Crystal, System, Method, Remark, ¹⁷O NMR quadrupolar coupling parameter C_Q [MHz]
amorphous InGaZnO4 (cooled at 3 K/ps), "O atom (bonded to 1 Ga and 3 Zn; 3.88 Å from the defect) at interstitial H (charge +1; as a hydroxyl; nearest metals Ga at 2.4 Å, In at 2.6 Å, Zn at 2.7 Å, Zn at 2.7 Å and Ga at 2.9 Å)", HSE06 on r2SCAN geometries, such values missed their lab check; a learned potential made the glass, -2.03